r2SCAN meta-GGA predicts that the (10-10) surface of hexagonal Sc3CuZn3Si2 (scandium copper zinc silicide) (#189) (5.5 Å film) has a γ_surf of 1.75 J/m².
PET-OMAD-S+D3(BJ) (machine-learned potential) predicts that the (001) surface of SrCaAuN (Cmcm) (9.8 Å film) has a γ_surf of 0.98 J/m².
HSE06 hybrid DFT gives the (110) surface of tetragonal Pt8Sb (platinum antimonide) (#139) (11.9 Å film) (remark: doubtful: it includes the strain energy of another functional's geometry) a γ_surf of 1.97 J/m².
MACE-MPA-0 (machine-learned potential) predicts that the (11-20) surface of rhombohedral LiN3 (lithium nitride) (#166) (9.7 Å film) has a γ_surf of 0.29 J/m².
PET-MAD-S 1.6 (machine-learned potential) predicts that tetragonal LaRhAsF(101) (#129) (10.9 Å film) has a γ_surf of 0.84 J/m².
MACE-MPA-0+D3(BJ) (machine-learned potential) gives the (001) surface of In2SnO5 (Cmcm) (15.7 Å film) a γ_surf of 1.26 J/m².
DFT (PBEsol) gives the (001) surface of tetragonal NaNdO2 (sodium neodymium oxide) (#141) (5.3 Å film) a γ_surf of 0.66 J/m².
HSE12s gives the (0001) surface of rhombohedral ZrTi6Ge4 (zirconium titanium germanide) (#166) (14.0 Å film) (remark: doubtful: it includes the strain energy of another functional's geometry) a γ_surf of 1.97 J/m².
r2SCAN meta-GGA gives rhombohedral Ca-Ag-Ga compound CaAg2Ga(10-10) (#166) (6.5 Å film) a γ_surf of 0.84 J/m².
r2SCAN meta-GGA gives orthorhombic Mg-Cu compound Mg2Cu(010) (#70) (6.7 Å film) a γ_surf of 1.11 J/m².
HSE06 hybrid DFT predicts that the (100) surface of tetragonal MgZnO2 (magnesium zinc oxide) (#115) (4.9 Å film) has a γ_surf of 1.25 J/m².
EAM (force field) predicts that orthorhombic Co-Pt-Ni compound Co5Pt6Ni(001) (#71) (16.9 Å film) has a γ_surf of 2.55 J/m².
HSE06 hybrid DFT predicts that the (010) surface of Sc5Bi (Cmmm) (7.0 Å film) (remark: doubtful: it includes the strain energy of another functional's geometry) has a γ_surf of 1.51 J/m².
DFT (PBEsol) gives the (100) surface of SrCo2N2 (I4/mcm) (9.0 Å film) a γ_surf of 2.22 J/m².
r²SCAN+rVV10 predicts that the (110) surface of MnSn4Te5 (I4) (20.7 Å film) (remark: not the ground state; doubtful: it includes the strain energy of another functional's geometry) has a γ_surf of 0.37 J/m².
DFT (PBEsol) gives tetragonal Sc-Pd compound Sc3Pd2(100) (#127) (3.6 Å film) a γ_surf of 1.59 J/m².
SevenNet-l3i5 (machine-learned potential) gives the (100) surface of Au3Ag8 (C2/m) (4.4 Å film) a γ_surf of 1.01 J/m².
PET-OMat-S (machine-learned potential) predicts that the (110) surface of cubic HfRuSb (hafnium ruthenium antimonide) (#216) (8.8 Å film) has a γ_surf of 1.28 J/m².
DFT-LDA predicts that rhombohedral HgZn4STe4(11-20) (#160) (8.5 Å film) (remark: doubtful: it includes the strain energy of another functional's geometry) has a γ_surf of 0.33 J/m².
DFT-LDA predicts that tetragonal Ca-Y-Zn compound Ca2YZn3(110) (#123) (5.0 Å film) (remark: doubtful: it includes the strain energy of another functional's geometry) has a γ_surf of 0.92 J/m².
PBEsol+SOC gives tetragonal Sc-Fe-Co compound Sc4FeCo3(100) (#139) (4.3 Å film) (remark: doubtful: it includes the strain energy of another functional's geometry) a γ_surf of 1.73 J/m².
r2SCAN meta-GGA predicts that the (10-10) surface of GdLa2O3 (P-3m1) (9.2 Å film) has a γ_surf of 1.07 J/m².
BEEF-vdW predicts that the (110) surface of Y3Ru2Zn (P4/mmm) (9.6 Å film) (remark: doubtful: it includes the strain energy of another functional's geometry) has a γ_surf of 1.38 J/m².
DFT-LDA gives orthorhombic HgZnSeTe(100) (#31) (4.3 Å film) a γ_surf of 0.28 J/m².